Simulation summary

Q: What does DFT-r2SCAN give for ordered SnSe0.5Te0.5 (Pmn21, #31) (uniaxial strain ε = +2.4% along [100])?
A: The calculated band gap is 0.65 eV.

Task: estimate the DFT-r2SCAN result for Cd2Zn3Se3Te2 (R3m, #160) (constrained to the Hg2Zn3Se3Te2 lattice).
Answer: mean distance to the nearest neighbour 2.577 Å and mean distance from the Cd site to its 4 nearest neighbours 2.690 Å

Task: estimate the DFT (LDA) result for YAgO2 (R-3m, #166).
Answer: elastic constant C33 290.2 GPa, elastic constant C44 9.92 GPa and Poisson's ratio (Hill average) 0.385

Q: What does DFT-r2SCAN give for Ba3TiO5 (P-43m, #215)?
A: The volume is 19.6 Å³ per atom.

Q: What does DFT-PBEsol give for Fe4CoGa5 (P4/mmm, #123)?
A: The density is 9.041 g/cm³, the mean distance to the nearest neighbour is 2.468 Å, the lattice constant a is 2.851 Å, the lattice constant c is 14.26 Å and the mean distance from the Co site to its 14 nearest neighbours is 2.632 Å.

Task: estimate the PET-MAD-S 1.6 (machine-learned potential) result for K2HfPoO6 (Fm-3m, #225).
Answer: lowest optical phonon at the zone centre (negative if imaginary) 106.8 cm⁻¹

Q: What does AM05 give for MgCd2ZnTe4 (Pmm2, #25)?
A: The volume is 32.5 Å³ per atom.

Q: What does DFT-PBEsol give for μ-Nb6Co7 (R-3m) (at 10 GPa)?
A: The net moment is 0.04 μB per atom.

Q: What does N12 give for Sr2TiPtO6 (I4/m, #87)?
A: The calculated smallest direct gap is 1.023 eV.

Task: estimate the PBEsol+DMFT result for CoCu5Pd3 (Imm2, #44) (under an applied pressure of 20 GPa).
Answer: calculated band gap 0.00 eV

Q: What does BEEF-vdW give for PbGa2 (I4/mmm, #139)?
A: The calculated band gap is 0.00 eV.

Task: estimate the DFT-HSE06 result for InNbCl5 (Imma).
Answer: calculated band gap 0.00 eV

Q: What does MACE-MPA-0 (machine-learned potential) give for Ba4IrO6 (R-3c)?
A: The volume is 18.1 Å³ per atom.

Q: What does MS0 give for Nb3Pt2 (P63/mmc, #194)?
A: The density of states within about 0.2 eV of the Fermi level is 0.967 states/eV per atom.

Task: estimate the r2SCANh result for Sr3Ca5Ni2S12 (R32).
Answer: calculated band gap 1.04 eV

Task: estimate the DFT-PBEsol result for Nb2AgO6 (P-1, #2).
Answer: volume 13.1 Å³ per atom